La2MgPd2 (space group P4/mbm), (211) surface by r²SCAN → surface energy γ 0.95 J m-2
H2N–Si–CH2–Si–CH3 dimers by r²SCAN ΔSCF with a full core hole → Si 2p CLS (left atom) 0.66 eV, Si 2p XPS shift of the right-hand atom 0.68 eV
Lu2SF4 (space group P4/mbm, #127) by r²SCAN → E_f -3.86 eV/atom
cubic Ca2Ge by r²SCAN → calculated density 2.75 g/cm^3, cohesive energy Ec 3.41 eV/atom
FER zeolite (SiO2) at 5 bar and 270 K by PBE-D3(BJ) → E − E_quartz 10.3 kJ/mol per T
Si:Te (thickness 7 µm, background doping 6e14 cm⁻³) by drift-diffusion with capture rates from HSE06-corrected PBE levels and PBE couplings → log10(J_dark) -18.6 A/cm²
LaBO3 (space group Pnma, #62), H interstitial defect by r²SCAN → single-atom hydrogen binding energy in the host -2.65 eV, volume change on inserting one H atom 3.4 Å^3, change in total cell magnetisation on addition of one hydrogen atom 1 Bohr magnetons
PbMg2I6 (space group P-3m1, #164) by DD-RSH-CAM with spin-orbit coupling → theoretical energy by which the lowest direct gap exceeds the band gap with the DD-RSH-CAM functional 0.02 eV
Rb2Ta3SnSb4 (space group R-3m, #166) by r²SCAN+rVV10 → magnetic moment per atom 0.00 μ_B/atom
NbS2Cl2 (space group P-1, #2) by HSE06 → theoretical VBM–CBM gap 2.52 eV; vs experiment: NbS2Cl2 (C2/m): band gap 1.89 eV (single crystal, 298 K, indirect, optical absorption)
BaPd (space group Pm-3m, #221), (221)-oriented surface by PBE (remark: perhaps lowered by a distortion) → surface energy γ 0.45 J m-2
4H-SiC, doped with 10^20.15 cm⁻³ Al, grown at 2200 °C with anion share 0.8 by HSE06 defect energies in mass action → decimal logarithm of the hole number density per cubic centimetre 19.13, log₁₀ of the solubility C_sol in cm⁻³ 20.27, supersaturation in energy terms -0.115 eV